Calculated properties

We ran PBEsol (partly with r2SCAN force constants) + T-matrix and Boltzmann transport on a Se dopant on an O site in ZnO (uncharged defects at 1E20/cm3, mean over crystal directions) (remark: the same calculation in r2SCAN missed its lab check) and found that its κ_L (300 K, defect mass perturbation only) is 40.1 W m⁻¹ K⁻¹ and its lattice thermal conductivity κ_L at 300 K including only the force-constant perturbation of the defect is 35.4 W m⁻¹ K⁻¹.
We ran rev-vdW-DF2 on B1 HfN and found that its nearest-neighbor Hf-Hf distance is 3.203 Å, its minimum Hf-N distance is 2.265 Å and its nearest-neighbor N-N distance is 3.203 Å.